Computed values

- pristine (111) facet of Al, ordered monolayer of the phosphonic acid C11H25O3P (R-PO(OH)2 → RPO3H* + ½ H2, R = undecyl), 4.15 molecules per nm², 2 per cell: BEEF-vdW on rev-vdW-DF2 geometries (remark: not checked against measurements) bare-substrate work function 4.27 eV